Relaxed structures from a DFT study of the reaction N-H* + N-Ti(OiPr)3* → (N)2Ti(OiPr)2* + iPrOH (later ligand exchange; following N-H* + Ti(OiPr)4 → N-Ti(OiPr)3* + iPrOH; the grafted Ti is bonded to one NH of the surface) on β-Si3N4(0001) with 6.0 NH2 and 6.0 NH per nm²

They can include metastable forms, forms that only their symmetry keeps from distorting, and reference structures, such as a clean host or a free molecule. Many lattices were held, and may come from another functional. Learned potentials proposed many of the starting structures, and made any amorphous part.

A slab (9 C, 65 H, 69 N, 3 O, 45 Si and 1 Ti atoms), relaxed in r2SCAN+rVV10 with the first 60 atoms held:
192
Lattice="13.1581 0 0 -6.5791 11.3953 0 0 0 27.5" pbc="T T F"
H 10.907 0.976 6
H 6.859 1.361 6
H 1.971 1.461 6
H 4.328 4.775 6
H 0.28 5.159 6
H 8.55 5.26 6
H -2.251 8.573 6
H 6.859 8.958 6
H 1.971 9.058 6
H 4.546 1.866 6.36
H -0.657 2.727 6.36
H 9.269 3.005 6.359
H -2.033 5.664 6.36
H 5.922 6.525 6.36
H 2.689 6.803 6.359
H 4.546 9.463 6.36
H -0.657 10.323 6.36
H -3.89 10.602 6.359
N 8.772 0 7.197
Si 10.487 0.212 7.197
Si 7.731 1.379 7.197
Si 1.52 2.207 7.197
N -0.203 2.392 7.197
N 4.609 2.426 7.197
N 8.752 2.779 7.197
N 2.193 3.798 7.197
Si 3.908 4.011 7.197
Si 1.152 5.177 7.197
Si 8.099 6.006 7.197
N -1.97 6.225 7.197
N 6.376 6.191 7.197
N 2.173 6.577 7.197
N -4.386 7.597 7.197
Si -2.672 7.809 7.197
Si 7.731 8.975 7.197
Si 1.52 9.804 7.197
N -0.203 9.989 7.197
N 4.609 10.023 7.197
N -4.406 10.375 7.197
N 4.386 0 8.649
N 10.985 1.02 8.649
N 1.97 1.372 8.649
N 6.783 1.406 8.649
Si 5.059 1.591 8.649
Si -1.152 2.42 8.649
Si 9.251 3.586 8.649
N -2.193 3.799 8.649
N 4.406 4.818 8.649
N 0.203 5.205 8.649
N 8.549 5.171 8.649
Si -1.52 5.389 8.649
Si 5.427 6.218 8.649
Si 2.672 7.384 8.649
N 4.386 7.597 8.649
N -2.173 8.617 8.649
N 1.97 8.969 8.649
N 6.782 9.003 8.649
Si 5.059 9.188 8.649
Si -1.152 10.017 8.649
Si -3.908 11.183 8.649
N 8.77 -0.001 10.144
Si 10.488 0.204 10.102
Si 7.736 1.391 10.103
Si 1.502 2.207 10.104
N -0.223 2.39 10.101
N 4.619 2.413 10.092
N 8.76 2.792 10.096
N 2.19 3.797 10.126
Si 3.91 3.997 10.099
Si 1.159 5.189 10.103
Si 8.086 6.007 10.102
N -1.959 6.213 10.093
N 6.359 6.185 10.094
N 2.18 6.592 10.097
N -4.383 7.595 10.119
Si -2.664 7.796 10.099
Si 7.746 8.985 10.093
Si 1.503 9.803 10.103
N -0.221 9.988 10.096
N 4.616 10.015 10.084
N -4.399 10.392 10.094
N 6.8 9.001 11.538
Si 5.085 9.171 11.523
N 10.971 1.018 11.558
N 1.94 1.379 11.561
N 6.795 1.409 11.557
Si 5.071 1.584 11.554
Si -1.167 2.413 11.565
Si 9.25 3.609 11.552
N -2.19 3.806 11.648
N 4.396 4.801 11.553
N 0.217 5.22 11.558
N 8.536 5.181 11.555
Si -1.501 5.392 11.556
Si 5.414 6.196 11.554
Si 2.666 7.399 11.562
N 4.387 7.591 11.645
N -2.175 8.601 11.552
N 1.952 8.973 11.556
Si -1.17 10.003 11.556
Si -3.919 11.203 11.558
N -2.198 11.394 11.647
N 4.537 2.45 12.922
N 8.751 2.728 12.922
N 6.418 6.197 12.934
N -2.01 6.26 12.935
N -0.17 9.996 12.945
N 4.593 10.06 12.882
N -4.42 10.328 12.937
Si 10.493 0.227 13.016
Si 7.704 1.387 13.032
Si 1.515 2.206 13.03
N -0.189 2.374 12.966
Si 3.877 4.02 13.011
Si 1.133 5.173 13.03
Si 8.114 6.003 13.026
N 2.162 6.544 12.956
Si -2.689 7.826 13.015
Si 7.719 8.958 13.004
Si 1.518 9.779 13.027
N 2.171 3.8 13.179
N 8.766 7.6 13.162
N 2.18 11.39 13.227
H 4.132 1.816 13.612
H -2.421 5.623 13.618
H 2.916 6.492 13.642
H 6.068 6.854 13.631
H 4.327 9.414 13.62
H -3.667 10.283 13.625
H -0.502 10.671 13.637
H 9.354 2.889 13.722
H -0.55 3.002 13.685
N 2.101 1.383 14.433
N 6.689 1.353 14.414
N 4.33 4.911 14.421
N 0.133 5.1 14.435
N -2.26 8.723 14.431
N 6.722 8.879 14.417
H 6.025 2.116 14.459
N 8.679 5.251 14.454
N 2.11 9.2 14.521
H 1.787 0.433 14.579
N 10.73 0.716 14.649
H 5.318 5.075 14.568
H -0.515 5.861 14.585
H -1.277 8.904 14.592
H 6.126 9.665 14.644
H 8.514 4.31 14.783
H 2.023 8.239 14.825
H 11.69 0.759 14.984
H 8.895 5.869 15.222
H 7.215 8.552 15.238
H 7.223 1.283 15.277
H 2.057 1.924 15.287
H 3.88 4.602 15.273
H 0.622 4.86 15.288
H -2.718 8.407 15.277
H 9.956 2.073 15.457
Ti 2.89 10.71 15.463
H 4.575 7.44 15.603
O 9.446 2.8 15.91
H -0.275 10.697 16.326
O 4.028 9.84 16.525
O 8.205 0.017 16.564
H -1.131 2.877 16.626
H -1.819 4.501 16.743
C 4.402 7.485 16.68
H 3.346 7.264 16.875
H 5.824 9.051 17.041
C 0.421 10.935 17.146
C 9.948 2.93 17.233
C -1.803 3.512 17.213
H 5.009 6.711 17.16
C 4.755 8.858 17.224
H 1.148 8.91 17.34
H 6.202 1.536 17.382
H 8.929 4.801 17.539
H 9.973 1.933 17.704
C 6.404 0.653 17.992
H 7.977 3.37 17.977
C 8.978 3.807 17.998
C 0.685 9.682 17.962
H -1.396 3.607 18.225
H -0.25 9.284 18.369
H 5.466 0.327 18.45
C 4.485 8.986 18.714
H 7.103 0.932 18.786
H 1.358 9.909 18.793
H 3.436 8.767 18.927
H 9.289 3.924 19.04
H 4.705 10 19.055
H 5.108 8.285 19.277

A slab (9 C, 65 H, 69 N, 3 O, 45 Si and 1 Ti atoms), relaxed in r2SCAN+rVV10 with the first 60 atoms held:
192
Lattice="13.1581 0 0 -6.5791 11.3953 0 0 0 27.5" pbc="T T F"
H 10.907 0.976 6
H 6.859 1.361 6
H 1.971 1.461 6
H 4.328 4.775 6
H 0.28 5.159 6
H 8.55 5.26 6
H -2.251 8.573 6
H 6.859 8.958 6
H 1.971 9.058 6
H 4.546 1.866 6.36
H -0.657 2.727 6.36
H 9.269 3.005 6.359
H -2.033 5.664 6.36
H 5.922 6.525 6.36
H 2.689 6.803 6.359
H 4.546 9.463 6.36
H -0.657 10.323 6.36
H -3.89 10.602 6.359
N 8.772 0 7.197
Si 10.487 0.212 7.197
Si 7.731 1.379 7.197
Si 1.52 2.207 7.197
N -0.203 2.392 7.197
N 4.609 2.426 7.197
N 8.752 2.779 7.197
N 2.193 3.798 7.197
Si 3.908 4.011 7.197
Si 1.152 5.177 7.197
Si 8.099 6.006 7.197
N -1.97 6.225 7.197
N 6.376 6.191 7.197
N 2.173 6.577 7.197
N -4.386 7.597 7.197
Si -2.672 7.809 7.197
Si 7.731 8.975 7.197
Si 1.52 9.804 7.197
N -0.203 9.989 7.197
N 4.609 10.023 7.197
N -4.406 10.375 7.197
N 4.386 0 8.649
N 10.985 1.02 8.649
N 1.97 1.372 8.649
N 6.783 1.406 8.649
Si 5.059 1.591 8.649
Si -1.152 2.42 8.649
Si 9.251 3.586 8.649
N -2.193 3.799 8.649
N 4.406 4.818 8.649
N 0.203 5.205 8.649
N 8.549 5.171 8.649
Si -1.52 5.389 8.649
Si 5.427 6.218 8.649
Si 2.672 7.384 8.649
N 4.386 7.597 8.649
N -2.173 8.617 8.649
N 1.97 8.969 8.649
N 6.782 9.003 8.649
Si 5.059 9.188 8.649
Si -1.152 10.017 8.649
Si -3.908 11.183 8.649
Si 10.492 0.2 10.1
Si 7.739 1.389 10.101
Si 1.505 2.209 10.101
N -0.219 2.394 10.095
N 4.616 2.413 10.093
N 8.761 2.792 10.095
N 2.192 3.8 10.132
Si 3.913 3.998 10.1
Si 1.158 5.19 10.103
Si 8.086 6.006 10.102
N -1.961 6.211 10.095
N 6.361 6.189 10.094
N 2.182 6.591 10.096
N -4.385 7.596 10.13
Si -2.664 7.796 10.1
Si 7.739 8.987 10.1
Si 1.506 9.803 10.103
N -0.219 9.988 10.092
N 4.616 10.009 10.095
N -4.401 10.39 10.094
N 2.193 11.393 10.126
N 4.383 0.001 11.642
N 10.992 1.002 11.551
N 1.952 1.379 11.555
N 6.794 1.422 11.551
Si 5.077 1.586 11.554
Si -1.163 2.407 11.557
Si 9.245 3.6 11.559
N 4.411 4.8 11.554
N 0.217 5.225 11.561
N 8.532 5.175 11.556
Si -1.505 5.386 11.559
Si 5.417 6.205 11.554
Si 2.668 7.401 11.557
N -2.169 8.601 11.551
N 1.947 8.97 11.561
N 6.795 9.014 11.553
Si 5.076 9.183 11.554
Si -1.166 10.008 11.551
Si -3.914 11.201 11.554
N -2.193 3.798 11.651
N 4.387 7.596 11.651
N -0.156 2.416 12.938
N 4.57 2.449 12.938
N 8.744 2.731 12.943
N 6.422 6.216 12.938
N -2.019 6.254 12.94
N -0.164 10.028 12.93
N 4.568 10.053 12.935
N -4.408 10.326 12.936
Si 10.477 0.231 13.015
Si 7.719 1.363 13.017
Si 1.537 2.208 13.019
Si 3.902 4.016 13.012
Si 1.146 5.159 13.022
Si 8.117 6.007 13.018
N 2.191 6.52 12.95
Si -2.685 7.827 13.013
Si 7.723 8.963 13.015
Si 1.528 9.821 13.02
N 8.774 0.005 13.15
N 2.196 3.799 13.182
N 8.769 7.598 13.179
H 4.158 1.815 13.625
H 9.503 2.675 13.625
H -0.508 3.074 13.634
H -2.445 5.621 13.619
H 2.982 6.412 13.59
H 6.087 6.906 13.612
H -3.647 10.273 13.615
H -0.495 10.721 13.605
H 4.218 9.42 13.651
H 1.853 7.974 14.337
N 10.897 1.119 14.43
N 6.736 1.246 14.428
N 2.107 1.38 14.425
N 4.346 4.927 14.416
N 0.145 5.098 14.429
N 8.677 5.179 14.429
N -2.248 8.748 14.404
N 6.73 8.884 14.428
H 5.332 5.118 14.537
H -0.534 5.839 14.546
H -1.27 8.985 14.515
N 1.969 8.988 14.469
H 1.797 0.427 14.56
H 11.877 1.292 14.609
H 6.083 1.989 14.632
H 8.371 4.224 14.565
H 6.086 9.641 14.615
H 7.251 0.94 15.247
H 10.401 0.796 15.254
H 2.044 1.916 15.281
H 3.928 4.588 15.273
H 0.636 4.903 15.292
H 8.617 5.716 15.285
H -2.661 8.442 15.274
H 7.236 8.623 15.264
H 5.019 7.35 15.851
H -0.333 7.694 16.214
Ti 2.336 9.504 16.252
H 9.48 2.516 16.575
O 2.306 11.313 16.552
H 2.937 6.338 16.691
O 3.943 8.833 16.744
H 7.756 2.312 16.935
C 4.666 7.622 16.857
H -1.291 9.856 16.964
C -0.155 8.035 17.247
C 8.765 2.185 17.336
O 1.088 8.707 17.28
C 3.764 6.52 17.385
H 6.45 8.708 17.404
H 4.324 5.588 17.509
H 11.178 0.856 17.588
H -2.231 8.511 17.647
C 9.028 0.735 17.713
C -1.254 9.006 17.65
H 6.509 6.972 17.786
C 5.866 7.857 17.76
H 0.715 6.155 17.865
H -1.037 6.266 18.122
H 8.869 2.828 18.214
C -0.096 6.824 18.162
C 10.414 0.551 18.31
H 8.272 0.412 18.446
H 3.343 6.807 18.353
H 4.012 10.899 18.569
H -1.063 9.381 18.66
H 5.537 8.076 18.781
H 10.528 1.16 19.211
H 0.081 7.139 19.195

A slab (6 C, 57 H, 69 N, 2 O, 45 Si and 1 Ti atoms), relaxed in r2SCAN+rVV10 with the first 60 atoms held:
180
Lattice="13.1581 0 0 -6.5791 11.3953 0 0 0 27.5" pbc="T T F"
H 10.907 0.976 6
H 6.859 1.361 6
H 1.971 1.461 6
H 4.328 4.775 6
H 0.28 5.159 6
H 8.55 5.26 6
H -2.251 8.573 6
H 6.859 8.958 6
H 1.971 9.058 6
H 4.546 1.866 6.36
H -0.657 2.727 6.36
H 9.269 3.005 6.359
H -2.033 5.664 6.36
H 5.922 6.525 6.36
H 2.689 6.803 6.359
H 4.546 9.463 6.36
H -0.657 10.323 6.36
H -3.89 10.602 6.359
N 8.772 0 7.197
Si 10.487 0.212 7.197
Si 7.731 1.379 7.197
Si 1.52 2.207 7.197
N -0.203 2.392 7.197
N 4.609 2.426 7.197
N 8.752 2.779 7.197
N 2.193 3.798 7.197
Si 3.908 4.011 7.197
Si 1.152 5.177 7.197
Si 8.099 6.006 7.197
N -1.97 6.225 7.197
N 6.376 6.191 7.197
N 2.173 6.577 7.197
N -4.386 7.597 7.197
Si -2.672 7.809 7.197
Si 7.731 8.975 7.197
Si 1.52 9.804 7.197
N -0.203 9.989 7.197
N 4.609 10.023 7.197
N -4.406 10.375 7.197
N 4.386 0 8.649
N 10.985 1.02 8.649
N 1.97 1.372 8.649
N 6.783 1.406 8.649
Si 5.059 1.591 8.649
Si -1.152 2.42 8.649
Si 9.251 3.586 8.649
N -2.193 3.799 8.649
N 4.406 4.818 8.649
N 0.203 5.205 8.649
N 8.549 5.171 8.649
Si -1.52 5.389 8.649
Si 5.427 6.218 8.649
Si 2.672 7.384 8.649
N 4.386 7.597 8.649
N -2.173 8.617 8.649
N 1.97 8.969 8.649
N 6.782 9.003 8.649
Si 5.059 9.188 8.649
Si -1.152 10.017 8.649
Si -3.908 11.183 8.649
N 8.773 0.005 10.108
Si 10.491 0.203 10.09
Si 7.74 1.392 10.095
Si 1.511 2.204 10.101
N -0.212 2.398 10.087
N 4.609 2.403 10.091
N 8.755 2.799 10.094
N 2.194 3.795 10.125
Si 3.913 3.995 10.102
Si 1.16 5.183 10.1
Si 8.085 6.012 10.101
N -1.962 6.214 10.095
N 6.357 6.199 10.102
N 2.185 6.588 10.099
N -4.388 7.603 10.138
Si -2.663 7.8 10.105
Si 7.732 8.99 10.1
Si 1.511 9.81 10.094
N -0.216 9.979 10.1
N 4.612 10.009 10.099
N -4.399 10.386 10.098
N 10.991 1.025 11.521
N 6.789 1.409 11.538
Si 5.071 1.558 11.541
Si -1.155 2.42 11.544
N 1.985 8.991 11.533
N 1.961 1.365 11.552
Si 9.244 3.609 11.554
N -2.194 3.803 11.649
N 4.407 4.794 11.556
N 0.214 5.208 11.551
N 8.54 5.189 11.554
Si -1.503 5.388 11.557
Si 5.407 6.202 11.563
Si 2.658 7.405 11.56
N -2.163 8.59 11.568
N 6.777 9.016 11.552
Si 5.053 9.207 11.582
Si -1.132 9.98 11.581
Si -3.909 11.185 11.566
N 4.38 7.603 11.697
N -2.183 11.36 11.665
N -0.144 2.414 12.922
N 4.56 2.408 12.914
N 8.723 2.758 12.939
N -2.018 6.248 12.946
N 6.43 6.221 12.93
N 2.145 6.521 12.93
Si 10.487 0.262 12.983
Si 7.717 1.376 12.998
Si 1.551 2.208 13.014
Si 3.916 3.98 13.022
Si 1.145 5.145 13.014
Si 8.116 5.999 13.023
Si -2.684 7.818 13.027
Si 7.709 8.942 12.995
Si 1.613 9.819 13.016
N -0.105 9.964 12.972
N 4.558 10.066 12.982
N -4.437 10.318 12.957
N 8.788 0.039 13.107
N 2.204 3.798 13.155
N 8.762 7.594 13.191
H 4.149 1.782 13.606
H 9.498 2.675 13.602
H -0.485 3.087 13.611
H -2.422 5.607 13.629
H -3.666 10.245 13.625
H -0.43 10.673 13.635
H 2.728 6.707 13.74
H 5.959 6.555 13.764
N 10.882 1.24 14.352
N 6.726 1.259 14.407
N 2.119 1.401 14.425
N 0.15 5.061 14.423
N 8.655 5.181 14.442
N -2.262 8.737 14.427
N 2.326 9.042 14.383
N 6.654 8.981 14.434
H 11.863 1.408 14.533
H 5.56 4.485 14.5
N 4.548 4.576 14.5
H 1.847 0.451 14.62
H 6.024 1.968 14.569
H 8.386 4.216 14.573
H -0.509 5.811 14.58
H -1.286 8.971 14.553
Ti 4.249 9.086 14.652
H 4.35 5.54 14.755
H 1.8 8.273 14.784
H 6.672 9.915 14.841
H 7.004 8.348 15.148
H 10.413 0.928 15.191
H 7.216 1.014 15.258
H 2.221 1.968 15.256
H 0.644 4.811 15.27
H 8.623 5.712 15.302
O 4.367 7.333 15.323
H -2.689 8.425 15.29
O 4.552 10.123 16.106
H 1.988 6.627 16.317
H 3.026 5.183 16.383
H 2.107 11.053 16.378
C 4.076 7.056 16.698
C 2.844 6.168 16.821
H 5.562 5.5 16.862
H 10.956 0.531 17.03
H 3.854 8.006 17.201
C 4.091 10.876 17.208
H 6.152 7.127 17.285
C 2.579 10.794 17.329
C 5.302 6.441 17.354
H 2.267 9.774 17.576
H 2.583 6.041 17.876
H 8.8 0.073 18.111
H 5.889 10.454 18.328
H 5.115 6.238 18.413
C 4.806 10.418 18.471
H 4.525 9.393 18.727
H 4.544 11.067 19.311

A slab (6 C, 57 H, 69 N, 2 O, 45 Si and 1 Ti atoms), relaxed in r2SCAN+rVV10 with the first 60 atoms held:
180
Lattice="13.1581 0 0 -6.5791 11.3953 0 0 0 27.5" pbc="T T F"
H 10.907 0.976 6
H 6.859 1.361 6
H 1.971 1.461 6
H 4.328 4.775 6
H 0.28 5.159 6
H 8.55 5.26 6
H -2.251 8.573 6
H 6.859 8.958 6
H 1.971 9.058 6
H 4.546 1.866 6.36
H -0.657 2.727 6.36
H 9.269 3.005 6.359
H -2.033 5.664 6.36
H 5.922 6.525 6.36
H 2.689 6.803 6.359
H 4.546 9.463 6.36
H -0.657 10.323 6.36
H -3.89 10.602 6.359
N 8.772 0 7.197
Si 10.487 0.212 7.197
Si 7.731 1.379 7.197
Si 1.52 2.207 7.197
N -0.203 2.392 7.197
N 4.609 2.426 7.197
N 8.752 2.779 7.197
N 2.193 3.798 7.197
Si 3.908 4.011 7.197
Si 1.152 5.177 7.197
Si 8.099 6.006 7.197
N -1.97 6.225 7.197
N 6.376 6.191 7.197
N 2.173 6.577 7.197
N -4.386 7.597 7.197
Si -2.672 7.809 7.197
Si 7.731 8.975 7.197
Si 1.52 9.804 7.197
N -0.203 9.989 7.197
N 4.609 10.023 7.197
N -4.406 10.375 7.197
N 4.386 0 8.649
N 10.985 1.02 8.649
N 1.97 1.372 8.649
N 6.783 1.406 8.649
Si 5.059 1.591 8.649
Si -1.152 2.42 8.649
Si 9.251 3.586 8.649
N -2.193 3.799 8.649
N 4.406 4.818 8.649
N 0.203 5.205 8.649
N 8.549 5.171 8.649
Si -1.52 5.389 8.649
Si 5.427 6.218 8.649
Si 2.672 7.384 8.649
N 4.386 7.597 8.649
N -2.173 8.617 8.649
N 1.97 8.969 8.649
N 6.782 9.003 8.649
Si 5.059 9.188 8.649
Si -1.152 10.017 8.649
Si -3.908 11.183 8.649
N 8.773 0.005 10.109
Si 10.491 0.203 10.09
Si 7.74 1.391 10.096
Si 1.512 2.205 10.101
N -0.21 2.4 10.085
N 4.61 2.403 10.092
N 8.756 2.798 10.095
N 2.195 3.796 10.126
Si 3.915 3.995 10.104
Si 1.161 5.184 10.1
Si 8.085 6.011 10.101
N -1.962 6.214 10.095
N 6.356 6.198 10.102
N 2.185 6.588 10.098
N -4.388 7.603 10.137
Si -2.664 7.799 10.104
Si 7.732 8.99 10.1
Si 1.511 9.81 10.095
N -0.217 9.979 10.1
N 4.611 10.008 10.099
N -4.4 10.387 10.098
N 10.995 1.027 11.52
N 6.79 1.408 11.54
Si 5.073 1.557 11.542
Si -1.153 2.423 11.541
N 1.981 8.989 11.535
N 1.962 1.367 11.552
Si 9.245 3.609 11.555
N -2.193 3.805 11.648
N 4.409 4.792 11.56
N 0.217 5.211 11.551
N 8.541 5.188 11.554
Si -1.501 5.39 11.557
Si 5.407 6.2 11.563
Si 2.656 7.404 11.561
N -2.165 8.591 11.567
N 6.775 9.015 11.55
Si 5.051 9.204 11.579
Si -1.135 9.98 11.58
Si -3.911 11.186 11.566
N 4.379 7.6 11.698
N -2.185 11.36 11.664
N -0.137 2.428 12.915
N 4.565 2.405 12.917
N 8.725 2.756 12.94
N -2.018 6.25 12.945
N 6.431 6.22 12.93
N 2.146 6.522 12.935
Si 10.486 0.266 12.98
Si 7.718 1.375 13.001
Si 1.555 2.21 13.014
Si 3.925 3.977 13.03
Si 1.148 5.143 13.013
Si 8.117 5.999 13.022
Si -2.685 7.82 13.027
Si 7.706 8.94 12.994
Si 1.606 9.82 13.018
N -0.11 9.964 12.97
N 4.552 10.064 12.978
N -4.443 10.319 12.956
N 8.789 0.037 13.104
N 2.211 3.799 13.161
N 8.762 7.594 13.19
H 4.169 1.778 13.615
H 9.496 2.671 13.61
H -0.472 3.113 13.596
H -2.425 5.608 13.626
H -3.676 10.254 13.63
H -0.44 10.665 13.639
H 2.759 6.681 13.728
H 5.959 6.553 13.763
N 10.908 1.238 14.346
N 6.736 1.251 14.416
N 2.111 1.401 14.428
H 11.897 1.439 14.433
N 0.141 5.049 14.413
N 8.658 5.182 14.44
N -2.264 8.734 14.431
N 2.303 9.049 14.395
N 6.646 8.967 14.427
H 5.572 4.474 14.51
N 4.56 4.565 14.511
H 1.816 0.459 14.633
H 6.049 1.967 14.609
H 8.396 4.215 14.571
H -0.522 5.795 14.573
H -1.287 8.95 14.574
Ti 4.231 9.094 14.637
H 1.799 8.24 14.743
H 4.363 5.526 14.777
H 6.655 9.896 14.847
H 6.992 8.325 15.136
H 10.573 0.815 15.202
H 7.232 0.966 15.251
H 2.224 1.971 15.254
H 0.618 4.777 15.261
H 8.631 5.711 15.301
O 4.323 7.326 15.28
H -2.712 8.433 15.287
H 1.886 6.516 16.091
O 4.568 10.166 16.068
H 3.017 5.179 16.385
C 3.884 7.153 16.633
C 2.718 6.178 16.715
H 9.241 0.633 16.783
H 2.091 10.357 16.915
H 3.52 8.12 17.016
H 5.455 5.76 17.103
H 11.702 1.155 17.183
H 5.867 7.461 17.424
C 4.192 10.605 17.357
C 2.755 11.103 17.362
C 5.07 6.714 17.475
H 2.361 6.118 17.748
C 11.758 0.27 17.823
H 6.201 11.279 17.786
H 4.265 9.742 18.041
H 2.426 11.311 18.384
H 4.783 6.589 18.524
H 11.538 0.572 18.851

A slab (6 C, 57 H, 69 N, 2 O, 45 Si and 1 Ti atoms), relaxed in r2SCAN+rVV10 with the first 60 atoms held:
180
Lattice="13.1581 0 0 -6.5791 11.3953 0 0 0 27.5" pbc="T T F"
H 10.907 0.976 6
H 6.859 1.361 6
H 1.971 1.461 6
H 4.328 4.775 6
H 0.28 5.159 6
H 8.55 5.26 6
H -2.251 8.573 6
H 6.859 8.958 6
H 1.971 9.058 6
H 4.546 1.866 6.36
H -0.657 2.727 6.36
H 9.269 3.005 6.359
H -2.033 5.664 6.36
H 5.922 6.525 6.36
H 2.689 6.803 6.359
H 4.546 9.463 6.36
H -0.657 10.323 6.36
H -3.89 10.602 6.359
N 8.772 0 7.197
Si 10.487 0.212 7.197
Si 7.731 1.379 7.197
Si 1.52 2.207 7.197
N -0.203 2.392 7.197
N 4.609 2.426 7.197
N 8.752 2.779 7.197
N 2.193 3.798 7.197
Si 3.908 4.011 7.197
Si 1.152 5.177 7.197
Si 8.099 6.006 7.197
N -1.97 6.225 7.197
N 6.376 6.191 7.197
N 2.173 6.577 7.197
N -4.386 7.597 7.197
Si -2.672 7.809 7.197
Si 7.731 8.975 7.197
Si 1.52 9.804 7.197
N -0.203 9.989 7.197
N 4.609 10.023 7.197
N -4.406 10.375 7.197
N 4.386 0 8.649
N 10.985 1.02 8.649
N 1.97 1.372 8.649
N 6.783 1.406 8.649
Si 5.059 1.591 8.649
Si -1.152 2.42 8.649
Si 9.251 3.586 8.649
N -2.193 3.799 8.649
N 4.406 4.818 8.649
N 0.203 5.205 8.649
N 8.549 5.171 8.649
Si -1.52 5.389 8.649
Si 5.427 6.218 8.649
Si 2.672 7.384 8.649
N 4.386 7.597 8.649
N -2.173 8.617 8.649
N 1.97 8.969 8.649
N 6.782 9.003 8.649
Si 5.059 9.188 8.649
Si -1.152 10.017 8.649
Si -3.908 11.183 8.649
N 8.773 0.005 10.108
Si 10.491 0.2 10.089
Si 7.741 1.392 10.095
Si 1.51 2.205 10.1
N -0.213 2.397 10.087
N 4.61 2.404 10.092
N 8.753 2.8 10.094
N 2.193 3.794 10.121
Si 3.912 3.995 10.1
Si 1.159 5.182 10.099
Si 8.084 6.012 10.102
N -1.965 6.214 10.094
N 6.357 6.198 10.102
N 2.183 6.587 10.098
N -4.388 7.604 10.14
Si -2.664 7.801 10.106
Si 7.732 8.991 10.102
Si 1.513 9.81 10.095
N -0.215 9.976 10.101
N 4.613 10.008 10.101
N -4.394 10.385 10.097
N 10.989 1.021 11.52
N 1.962 1.363 11.548
N 6.791 1.409 11.539
Si 5.075 1.564 11.544
Si -1.16 2.417 11.543
N 0.208 5.203 11.547
N 1.994 8.993 11.533
Si 9.239 3.611 11.555
N 10.96 3.802 11.649
N 4.402 4.797 11.551
N 8.536 5.191 11.557
Si -1.507 5.387 11.556
Si 5.406 6.201 11.564
Si 2.661 7.404 11.556
N -2.163 8.59 11.57
N 6.779 9.022 11.557
Si 5.053 9.207 11.587
Si -1.126 9.978 11.586
Si -3.899 11.187 11.561
N 4.383 7.602 11.69
N -2.174 11.363 11.667
N -0.15 2.406 12.921
N 4.562 2.419 12.917
N 8.721 2.756 12.939
N -2.02 6.247 12.946
N 6.423 6.219 12.937
N 2.136 6.521 12.92
Si 10.488 0.257 12.982
Si 7.717 1.373 12.998
Si 1.544 2.203 13.006
Si 3.898 3.984 13.012
Si 1.139 5.145 13.008
Si 8.11 6.003 13.027
Si -2.686 7.818 13.029
Si 7.717 8.957 12.998
Si 1.624 9.809 13.023
N -0.096 9.953 12.979
N 4.559 10.061 12.993
N -4.418 10.323 12.952
N 8.788 0.035 13.115
N 2.189 3.793 13.132
N 8.757 7.599 13.2
H 4.144 1.792 13.604
H 9.502 2.674 13.596
H -0.488 3.078 13.61
H -2.424 5.605 13.629
H -3.647 10.25 13.619
H -0.422 10.661 13.643
H 5.953 6.584 13.761
H 2.653 6.771 13.754
N 10.883 1.25 14.338
N 6.716 1.262 14.401
N 2.119 1.408 14.422
N 0.162 5.068 14.43
N 8.658 5.183 14.442
N -2.261 8.732 14.432
N 2.359 9.025 14.382
N 6.679 9.055 14.445
H 11.859 1.421 14.536
H 6.013 1.976 14.54
N 4.457 4.614 14.502
H 1.869 0.454 14.623
H 8.385 4.219 14.576
H 5.471 4.578 14.558
H -0.496 5.817 14.597
H -1.283 8.951 14.568
H 4.199 5.576 14.7
Ti 4.281 9.093 14.686
H 6.697 10.015 14.788
H 1.804 8.326 14.866
H 10.376 1.001 15.173
H 2.233 1.979 15.247
H 7.055 8.474 15.19
H 7.197 1.041 15.263
H 0.661 4.806 15.27
H 8.64 5.715 15.301
O 4.511 7.347 15.331
H -2.703 8.427 15.289
H 2.174 11.275 16.063
O 4.509 10.132 16.152
H 4.682 5.753 16.583
C 4.592 6.844 16.666
H 6.734 7.01 16.843
H 11.033 0.624 16.899
H 2.454 6.704 16.877
C 4.03 11.029 17.134
C 2.513 11.119 17.091
C 3.303 7.142 17.413
C 5.839 7.359 17.369
H 5.847 8.45 17.402
H 2.058 10.187 17.438
H 3.141 8.219 17.49
H 8.74 0.542 17.726
H 3.327 6.716 18.421
H 5.887 6.975 18.393
C 4.549 10.642 18.509
H 5.64 10.589 18.509
H 4.154 9.672 18.822
H 4.241 11.391 19.244
